Computed values

At the CCSD(T)//ωB97X-D3(BJ) level, the gas-phase dissociative electron attachment e⁻ + AuMe(PMe3) → Au(PMe3) + CH3⁻ (remark: not checked against measurements) shows a thermochemical threshold at 0 K of 3.20 eV.
According to PBE0-D3(BJ)//ωB97X-D3(BJ), the gas-phase dissociative electron attachment e⁻ + CoH(iPr-amd) → CoH⁻ + iPr-amd (iPr-amd: N,N'-diisopropylacetamidinato) (remark: not checked against measurements; a ground state's spin is unsure) has a thermochemical threshold at 0 K of 2.92 eV.
According to r2SCAN-D4//ωB97X-D3(BJ), the gas-phase dissociative ionization e⁻ + Zr(SiMe3)(OMe)3 → Zr(OMe)3⁺ + SiMe3 + 2 e⁻ (remark: not checked against measurements) has a thermochemical threshold at 0 K of 8.18 eV.
At the CCSD(T)//ωB97X-D3(BJ) level, the gas-phase dissociative ionization e⁻ + SnMe3(NCO) → SnMe2(NCO)⁺ + CH3 + 2 e⁻ (remark: not checked against measurements) shows a thermochemical threshold at 0 K of 9.99 eV.
At the CCSD(T)//ωB97X-D3(BJ) level, the gas-phase dissociative electron attachment e⁻ + Sc(SiMe3)Cl2 → ScCl2⁻ + SiMe3 (remark: not checked against measurements; spin-contaminated) shows a thermochemical threshold at 0 K of 0.87 eV.
According to PBE0-D3(BJ)//ωB97X-D3(BJ), the gas-phase dissociative ionization e⁻ + YCl2(OtBu) → YCl2 + OtBu⁺ (rearranged) + 2 e⁻ (remark: not checked against measurements) has a thermochemical threshold at 0 K of 10.89 eV.
At the ωB97M-V//ωB97X-D3(BJ) level, the gas-phase dissociative electron attachment e⁻ + TiCl3(dmp) → TiCl3 + dmp⁻ (dmp: 3-dimethylaminopropyl) (remark: not checked against measurements) shows a thermochemical threshold at 0 K of 2.61 eV.
According to PBE0-D3(BJ)//ωB97X-D3(BJ), the gas-phase ion-pair formation e⁻ + SbCl2(NiPr2) → SbCl(NiPr2)⁺ + Cl⁻ + e⁻ (remark: not checked against measurements) has a thermochemical threshold at 0 K of 6.57 eV.
According to PBE0-D3(BJ)//ωB97X-D3(BJ), the gas-phase dissociative electron attachment e⁻ + GaCp3 → GaCp2 + Cp⁻ (remark: not checked against measurements) has a thermochemical threshold at 0 K of 0.76 eV.
According to ωB97M-V//ωB97X-D3(BJ), the gas-phase dissociative electron attachment e⁻ + SeCl(NHtBu) → SeCl⁻ + NHtBu (remark: not checked against measurements) has a thermochemical threshold at 0 K of 0.12 eV.
At the ωB97M-V//ωB97X-D3(BJ) level, the gas-phase ion-pair formation e⁻ + Cr(C2Me2)(CO)4 → Cr(C2Me2)(CO)3⁻ + CO⁺ + e⁻ (C2Me2: 2-butyne) (remark: not checked against measurements) shows a thermochemical threshold at 0 K of 14.12 eV.
According to CCSD(T)//ωB97X-D3(BJ), gas-phase electron-impact dissociative ionization of BBr$_{3}$·py to neutral BBr$_{2}$·py + Br⁺, with 2 electrons outgoing (py: pyridine) (remark: not checked against measurements) has a thermochemical threshold at 0 K of 14.69 eV.